Simulation summary

Within optB88-vdW, tetragonal ordered Sn₀.₅Si₀.₅O₂ (I4̄, #82) (at 5 gigapascals) is found to have an average volume per atom of 13.3 A^3/atom.
trigonal Ba₅O₁₅V₄ (P3̄m1, #164) was studied in r2SCAN+D3(BJ) (remark: without LO-TO splitting), where its highest phonon wavenumber at q = 0 (without LO–TO splitting) equals 885 cm-1.